DFT results

| formula | symmetry | functional | result |
|---|---|---|---|
| TlLuO2 | #166 | the study of doping limits (r2SCAN, against HSE06's band edges) | p-type doping limit above the valence-band top 0.41 eV |
| CsZn4Ga5Te3Se9 | #1 | the study of doping limits (r2SCAN+rVV10, against HSE06's band edges) | p-type doping limit above the valence-band top 0.97 eV; n-type doping limit below the conduction-band bottom 0.82 eV; lower doping limit 0.82 eV |
| SrAl2C2 | #164 | the study of doping limits (r2SCAN, against HSE06's band edges) | p-type doping limit above the valence-band top 0.14 eV; n-type doping limit below the conduction-band bottom -0.82 eV |
| CdIn3GeN5 | #20 | the study of doping limits (r2SCAN, against HSE06's band edges) | p-type doping limit above the valence-band top 2.02 eV; n-type doping limit below the conduction-band bottom -1.92 eV |
| Sc3Cu3Sb4 | #220 | the study of doping limits (r2SCAN, against HSE06's band edges) | p-type doping limit above the valence-band top -0.49 eV; n-type doping limit below the conduction-band bottom 0.03 eV |
| BaCu2O4 | #88 | the study of doping limits (r2SCAN, against HSE06's band edges) | p-type doping limit above the valence-band top 0.47 eV; n-type doping limit below the conduction-band bottom -0.80 eV |
| SrNiO2 | #62 | the study of doping limits (r2SCAN, against HSE06's band edges) | p-type doping limit above the valence-band top -0.60 eV; n-type doping limit below the conduction-band bottom 1.09 eV |
| SnGe9 | I-4 | the study of doping limits (r2SCAN, against HSE06's band edges) | p-type doping limit above the valence-band top -1.54 eV; n-type doping limit below the conduction-band bottom -0.62 eV |
| Sr3N2H4 | #166 | the study of doping limits (r2SCAN+rVV10, against HSE06's band edges) | p-type doping limit above the valence-band top 2.28 eV; n-type doping limit below the conduction-band bottom 0.64 eV; lower doping limit 0.64 eV |
| CdTe2 | Pa-3 | the study of doping limits (r2SCAN+rVV10, against HSE06's band edges) | p-type doping limit above the valence-band top -0.33 eV |
| pyrochlore Tl2Pt2O7 | - | the study of doping limits (r2SCAN, against HSE06's band edges) | p-type doping limit above the valence-band top 0.60 eV; n-type doping limit below the conduction-band bottom -1.01 eV |
| In4AlAs5 | #82 | the study of doping limits (r2SCAN, against HSE06's band edges) | p-type doping limit above the valence-band top -0.39 eV; n-type doping limit below the conduction-band bottom -0.99 eV |